a-In-Ga-O (cation ratio In:Ga = 1:5), Ga atom (bonded to 4 O; 3.67 Å from the defect) at an O vacancy (charge 0; the missing O was bonded to 1 In and 2 Ga; nearest metals In at 1.8 Å, Ga at 1.8 Å, Ga at 3.0 Å, Ga at 3.1 Å and Ga at 3.5 Å) by LAK on r²SCAN geometries (remark: such values missed their lab check; a learned potential made the glass; the sign means little, as η is near 1) -> ⁷¹Ga C_Q 19.1 MHz
a-Ga-Zn-O (cation ratio Ga:Zn = 5:1), Ga atom (bonded to 4 O; 2.12 Å from the defect) at an O vacancy (charge +2; the missing O was bonded to 3 Ga; nearest metals Ga at 2.1 Å, Ga at 2.6 Å, Ga at 2.7 Å, Ga at 2.9 Å and Ga at 3.8 Å) by r²SCAN (remark: such values missed their lab check; a learned potential made the glass; includes a lasting rearrangement of the glass; the sign means little, as η is near 1) -> ⁷¹Ga C_Q 49.7 MHz, quadrupole asymmetry parameter η 0.95
a-Ga-Zn-O (cation ratio Ga:Zn = 1:1), Ga atom (bonded to 4 O; 3.55 Å from the defect) at interstitial H (charge -1; as H on metal; nearest metals Zn at 1.6 Å, Zn at 1.7 Å, Ga at 3.2 Å, Ga at 3.2 Å and Ga at 3.5 Å) by HSE06 on r²SCAN geometries (remark: such values missed their lab check; a learned potential made the glass; usually not the lowest form at this charge; includes a lasting rearrangement of the glass) -> ⁷¹Ga C_Q -12.0 MHz
amorphous Ga2O3, Ga atom (bonded to 5 O; 3.67 Å from the defect) at an O vacancy (charge +2; the missing O was bonded to 3 Ga; nearest metals Ga at 1.4 Å, Ga at 2.0 Å, Ga at 2.3 Å, Ga at 2.7 Å and Ga at 3.3 Å) by LAK on r²SCAN geometries (remark: such values missed their lab check; a learned potential made the glass) -> ⁷¹Ga C_Q 18.1 MHz
a-Ga-Zn-O (cation ratio Ga:Zn = 2:1), Ga atom (bonded to 4 O at 1.87 to 1.94 Å), undefected host, quenched structure no. 6 by HSE06 on r²SCAN geometries (remark: such values missed their lab check; a learned potential made the glass) -> ⁷¹Ga C_Q 30.9 MHz
amorphous mixed oxide of indium, gallium and zinc in the atomic proportions 2:3:1, Ga atom (bonded to 4 O at 1.83 to 1.86 Å) (the 2nd highest in coupling of 3 such), undefected host, quenched structure no. 7 by HSE06 on r²SCAN geometries (remark: such values missed their lab check; a learned potential made the glass) -> ⁷¹Ga C_Q 12.3 MHz
amorphous mixed oxide of indium, gallium and zinc in the atomic proportions 1:4:1, Ga atom (bonded to 5 O; 3.73 Å from the defect) at an O vacancy holding one H (charge -1; as H on metal; the missing O was bonded to 1 In, 1 Ga and 1 Zn; nearest metals Ga at 1.7 Å, In at 2.0 Å, Zn at 2.2 Å, Ga at 3.2 Å and Ga at 3.7 Å) by r²SCAN (remark: such values missed their lab check; a learned potential made the glass; metals trap two of the electrons, and in HSE06 such forms are almost never as stable as charge +1) -> ⁷¹Ga C_Q 21.7 MHz, quadrupole asymmetry parameter η 0.26
amorphous In-Ga oxide (In:Ga = 1:2), Ga atom (bonded to 4 O; to 5 O without the defect; 2.37 Å from the defect) at an O vacancy holding one H (charge +1; as H on metal; the missing O was bonded to 1 In and 3 Ga; nearest metals Ga at 1.9 Å, Ga at 1.9 Å, Ga at 2.4 Å, In at 2.7 Å and Ga at 3.2 Å) by HSE06 on r²SCAN geometries (remark: such values missed their lab check; a learned potential made the glass) -> ⁷¹Ga C_Q 29.3 MHz
amorphous mixed oxide of indium, gallium and zinc in the atomic proportions 1:3:2, Ga atom (bonded to 5 O; 3.73 Å from the defect) at an O vacancy holding one H (charge +1; as H on metal; the missing O was bonded to 2 Ga and 2 Zn; nearest metals Zn at 1.7 Å, Ga at 1.9 Å, Ga at 2.3 Å, Zn at 2.4 Å and Ga at 3.4 Å) by r²SCAN (remark: such values missed their lab check; a learned potential made the glass) -> ⁷¹Ga C_Q -19.5 MHz, quadrupole asymmetry parameter η 0.56
amorphous In-Ga oxide (In:Ga = 2:1), Ga atom (bonded to 5 O at 1.86 to 2.05 Å), defect-free, quenched sample 8 by r²SCAN (remark: such values missed their lab check; a learned potential made the glass) -> ⁷¹Ga C_Q -8.8 MHz, quadrupole asymmetry parameter η 0.60